DFT results

Task: estimate the HSE06 + SOC result for holes in AgCd2GaS4 [Pmn21].
Answer: peak thermoelectric power factor per relaxation time at 300 K for a thermopower magnitude of 100 μV/K or more 8.6 ×10¹⁰ W/(m K² s)

Task: estimate the r²SCAN + SOC result for electrons in AgLuSi [#189] (remark: The undoped crystal's own electrons and holes change the coefficient by 10 μV/K or more up to 10²⁰ per cm³ at 300 K, up to 10²¹ at 600 K and up to 10²¹ at 900 K, and the second set's often at heavier doping and lower temperature too. Those values hang on the overlap, and on giving electrons and holes the same relaxation time. r2SCAN can close a real gap. HSE06 gives these bands no gap).
Answer: Seebeck coefficient at 900 K and a carrier concentration of 1e+18 cm⁻³ -3 μV K⁻¹, Seebeck coefficient at 900 K and a carrier concentration of 1e+19 cm⁻³ -3 μV K⁻¹, Seebeck coefficient at 900 K and a carrier concentration of 1e+20 cm⁻³ -7 μV K⁻¹ and Seebeck coefficient at 900 K and a carrier concentration of 1e+21 cm⁻³ -28 μV K⁻¹